Computed values

crystal, system, method, remark, result
amorphous In-Ga-Zn-O (In:Ga:Zn = 1:1:2), "Zn atom (bonded to 4 O at 1.92 to 2.06 Å), defect-free, quenched sample 8", HSE06 on r2SCAN geometries, such values missed their lab check; a learned potential made the glass, C_Q (e²qQ/h) of ⁶⁷Zn 15.1 MHz
a-InZnO (In:Zn = 1:2), "Zn atom (bonded to 4 O; 2.41 Å from the defect) at an O vacancy holding two H (charge +2; as one H on metal and a hydroxyl; the missing O was bonded to 2 In and 2 Zn; nearest metals In at 2.1 Å, Zn at 2.1 Å, Zn at 2.4 Å, In at 2.8 Å and Zn at 3.0 Å)", HSE06 on r2SCAN geometries, "such values missed their lab check; a learned potential made the glass; the sign means little, as η is near 1", C_Q (e²qQ/h) of ⁶⁷Zn -21.1 MHz
a-GaZnO (Ga:Zn = 2:1), "Zn atom (bonded to 4 O; 3.00 Å from the defect) at an O vacancy holding one H (charge +1; as H on metal; the missing O was bonded to 2 Ga and 1 Zn; nearest metals Ga at 1.7 Å, Zn at 3.0 Å, Ga at 3.0 Å, Ga at 3.2 Å and Ga at 3.5 Å)", r²SCAN, such values missed their lab check; a learned potential made the glass; includes a lasting rearrangement of the glass, C_Q (e²qQ/h) of ⁶⁷Zn 31.6 MHz; EFG asymmetry parameter η 0.73
amorphous Ga-Zn oxide (Ga:Zn = 5:1), "Zn atom (bonded to 4 O at 1.89 to 2.01 Å) (the lower in coupling of 2 such), defect-free, quenched sample 5", r²SCAN, such values missed their lab check; a learned potential made the glass, C_Q (e²qQ/h) of ⁶⁷Zn -24.7 MHz; EFG asymmetry parameter η 0.33
amorphous In-Ga-Zn-O (In:Ga:Zn = 2:1:3), "Zn atom (bonded to 4 O; 3.67 Å from the defect) at an O vacancy holding two H (charge +2; as one H on metal and a hydroxyl; the missing O was bonded to 3 In and 1 Zn; nearest metals In at 2.0 Å, Zn at 2.3 Å, In at 2.4 Å, In at 2.8 Å and Zn at 2.8 Å)", LAK on r2SCAN geometries, "such values missed their lab check; a learned potential made the glass; the sign means little, as η is near 1", C_Q (e²qQ/h) of ⁶⁷Zn -19.8 MHz
amorphous In-Zn oxide (In:Zn = 1:3), "Zn atom (bonded to 3 O at 1.86 to 1.98 Å), defect-free, quenched sample 7", r²SCAN, such values missed their lab check; a learned potential made the glass, C_Q (e²qQ/h) of ⁶⁷Zn 44.6 MHz; EFG asymmetry parameter η 0.66
a-GaZnO (Ga:Zn = 1:2), "Zn atom (bonded to 4 O; 3.95 Å from the defect) at interstitial H (charge -1; as a hydroxyl; nearest metals Zn at 2.4 Å, Ga at 2.6 Å, Zn at 2.6 Å, Ga at 2.6 Å and Zn at 3.0 Å)", LAK on r2SCAN geometries, "such values missed their lab check; a learned potential made the glass; metals trap two of the electrons, and in HSE06 such forms are almost never as stable as charge +1", C_Q (e²qQ/h) of ⁶⁷Zn -37.3 MHz
a-InZnO (In:Zn = 1:5), "Zn atom (neighbours O at 1.87, 1.89 and 1.89 Å; nearest metal Zn at 2.86 Å; 2.53 Å from the defect) at an O vacancy (charge +2; the missing O was bonded to 1 In and 3 Zn; nearest metals Zn at 2.4 Å, Zn at 2.5 Å, Zn at 2.7 Å, Zn at 3.1 Å and In at 3.1 Å)", HSE06 on r2SCAN geometries, such values missed their lab check; a learned potential made the glass; includes a lasting rearrangement of the glass, C_Q (e²qQ/h) of ⁶⁷Zn 57.0 MHz; EFG asymmetry parameter η 0.13
InGaZnO4 quenched into the amorphous state at 270 K ps⁻¹, "Zn atom (bonded to 4 O; to 5 O without the defect; 2.36 Å from the defect) at an O vacancy with one H 3.5 Å away (charge -1; as H on metal; the missing O was bonded to 1 In and 3 Zn; the metals nearest to the vacant site are In at 1.6 Å, In at 1.8 Å, Zn at 2.0 Å, Zn at 3.6 Å and In at 3.9 Å)", HSE06 on r2SCAN geometries, "such values missed their lab check; a learned potential made the glass; metals trap two of the electrons, and in HSE06 such forms are almost never as stable as charge +1; includes a lasting rearrangement of the glass", C_Q (e²qQ/h) of ⁶⁷Zn 25.7 MHz
amorphous In-Ga-Zn-O (In:Ga:Zn = 1:3:6), "Zn atom (with a share of the trapped electrons; neighbours O at 1.91, 1.96 and 2.48 Å; nearest metal Ga at 2.51 Å; 1.54 Å from the defect) at an O vacancy holding one H (charge -1; as H on metal; the missing O was bonded to 1 In, 1 Ga and 2 Zn; nearest metals Zn at 1.5 Å, Ga at 1.7 Å, Zn at 2.0 Å, In at 2.6 Å and Ga at 3.5 Å)", r²SCAN, "such values missed their lab check; a learned potential made the glass; metals trap two of the electrons, and in HSE06 such forms are almost never as stable as charge +1", C_Q (e²qQ/h) of ⁶⁷Zn 38.1 MHz; EFG asymmetry parameter η 0.43
a-InZnO (In:Zn = 2:1), "Zn atom (bonded to 5 O at 2.03 to 2.25 Å) (the higher in coupling of 2 such), defect-free, quenched sample 5", HSE06 on r2SCAN geometries, such values missed their lab check; a learned potential made the glass, C_Q (e²qQ/h) of ⁶⁷Zn 20.4 MHz
a-GaZnO (Ga:Zn = 1:5), "Zn atom (bonded to 3 O and 1 H; to 4 O without the defect; 1.93 Å from the defect) at an O vacancy holding one H (charge +1; as H on metal; the missing O was bonded to 1 Ga and 3 Zn; nearest metals Ga at 1.8 Å, Zn at 2.0 Å, Zn at 2.5 Å, Zn at 2.7 Å and Ga at 3.2 Å)", LAK on r2SCAN geometries, such values missed their lab check; a learned potential made the glass, C_Q (e²qQ/h) of ⁶⁷Zn -38.2 MHz